Simulation summary

With DFT-PBEsol, we obtain for the (11-24) surface of LaCuSi [P63/mmc] an electron work function of 3.3 eV. With r2SCAN+rVV10, we obtain for the (20-1) facet of monoclinic Ba₂Rh₂In [C2/c] a specific surface energy of 0.8 J/m2. With r2SCAN+rVV10, we obtain for trigonal HgPt₂S₃ [P-3m1] a modulus of elasticity in shear of 31 GPa and a Young's modulus of 82 GPa. With r2SCAN+U, we obtain for Sr15Cu8Ir8VO48 [P1] an E_f of -1.9 eV atom⁻¹. With hybrid DFT (HSE06), we obtain for trigonal CaBi₂O₆ [P-31m] a calculated minimum direct energy gap of 2.83 eV. With G0W0 with spin-orbit coupling, we obtain for orthorhombic ordered K₁.₅Na₀.₅Se [Ibam] a calculated VBM–CBM gap of 3.9 eV. With DFT (r2SCAN), we obtain for Zr5Pb3As [P63/mcm] a total magnetic moment per atom of 0.0 μ_B/atom. With HSE06+D3, we obtain for tetragonal Li₂BaSiTe₄ [I-42m] a calculated VBM–CBM gap of 1.2 eV. Calculations on trigonal ordered Mg₀.₁₂₅Cd₀.₈₇₅O [P3m1] with hybrid DFT (HSE06) yield a calculated E_gap with SO coupling of 1.44 eV. Calculations on the (0001) facet of rhombohedral Li₂ReBr₆ [R-3] with r2SCAN+rVV10 yield a specific surface energy of 0.1 J/m2. Calculations on CdInBr3 [Pnma] with r2SCAN+rVV10 yield a density ρ of 5.26 g/cm³, a formation energy with respect to competing phases of -2 meV/atom and an atomisation energy per atom of 2.59 eV atom⁻¹. Calculations on the (112) facet of tetragonal Ag₂CuPTe₄ [I-4] with r2SCAN+rVV10 yield a specific surface energy of 0.4 J/m2.